Simulation summary

HgGa$_4$P$_4$Se in R3m, No. 160, lithium-on-mercury substitution (LiHg) / hybrid DFT (HSE06) / ε(0/-1) − E$_v$: 0.05 eV / E$_c$ − ε(0/-1): 1.58 eV
rutile GeO$_2$ in P4$_2$/mnm, No. 136, hydrogen-nitrogen pair (H$_\text{i}$–N$_\text{O}$) / hybrid DFT (HSE06) (remark: N_O–H_i(+4) may not be converged) / ε(+4/+1) − E$_v$: 0.13 eV / E$_c$ − ε(+4/+1): 3.61 eV
K$_2$TiO$_3$ in Cmcm, No. 63, tantalum-on-titanium substitution (TaTi) / hybrid DFT (HSE06) (remark: further charges may be stable) / ε(+1/0) − E$_v$: 4.32 eV / E$_c$ − ε(+1/0): 0.88 eV
orthorhombic LaYO$_3$, hydrogen interstitial (H$_\text{i}$) / hybrid DFT (HSE06) (remark: further charges may be stable) / ε(+1/-1) − E$_v$: 3.74 eV / E$_c$ − ε(+1/-1): 2.59 eV
thoreaulite (SnTa$_2$O$_6$), tin on the tantalum site (SnTa) / hybrid DFT (HSE06) (remark: further charges may be stable) / ε(0/-1) − E$_v$: 0.35 eV / E$_c$ − ε(0/-1): 2.69 eV
In(NO$_3$)$_3$ in Cc, No. 9, magnesium-on-indium substitution (MgIn) / r2SCAN with HSE06 band edges (remark: further charges may be stable) / ε(0/-1) − E$_v$: 1.46 eV / E$_c$ − ε(0/-1): 3.85 eV
Ag$_2$CdGeTeSe$_3$ in Cm, No. 8, fluorine-on-selenium substitution (FSe), site at 0.85 0 0.71, multiplicity 2, Wyckoff letter a / DD-RSH-CAM / ε(+1/0) − E$_v$: 0.91 eV / E$_c$ − ε(+1/0): 0.01 eV
WZ GaAs, magnesium-on-gallium substitution (MgGa) / r2SCAN with HSE06 band edges / ε(0/-1) − E$_v$: 0.04 eV / E$_c$ − ε(0/-1): 1.31 eV [lab value: GaAs (F-43m): defect level above the valence band 0.03 eV (for Mg, simple acceptor); GaAs (zincblende, F-43m): defect level above the valence band 0.028 eV (for Mg, acceptor, Ga site)]
Be$_2$SnGeP$_4$ in I$\bar{4}$, No. 82, manganese-on-tin substitution (MnSn) / r2SCAN with HSE06 band edges / ε(+1/0) − E$_v$: 0.05 eV / E$_c$ − ε(+1/0): 1.58 eV / ε(0/-1) − E$_v$: 0.56 eV / E$_c$ − ε(0/-1): 1.07 eV / ε(-1/-2) − E$_v$: 1.11 eV / E$_c$ − ε(-1/-2): 0.52 eV
AgCuGa$_2$Se$_4$ in I$\bar{4}$, No. 82, fluorine-on-selenium substitution (FSe) / r2SCAN with HSE06 band edges / ε(+1/-1) − E$_v$: 1.06 eV / E$_c$ − ε(+1/-1): 0.25 eV
Nb$_3$SBr$_7$ in P3m1, No. 156, hydrogen interstitial (H$_\text{i}$) / hybrid DFT (HSE06) / ε(+1/0) − E$_v$: 0.73 eV / E$_c$ − ε(+1/0): 0.88 eV / ε(0/-1) − E$_v$: 1.37 eV / E$_c$ − ε(0/-1): 0.24 eV
NdGa3(BO3)4 in R32, Nd on Ga's site / r2SCAN with HSE06 band edges (remark: 4f levels left out) / ε(+1/0) − E$_v$: 1.12 eV / E$_c$ − ε(+1/0): 5.52 eV / ε(0/-1) − E$_v$: 5.80 eV / E$_c$ − ε(0/-1): 0.85 eV / ε(-1/-2) − E$_v$: 5.96 eV / E$_c$ − ε(-1/-2): 0.69 eV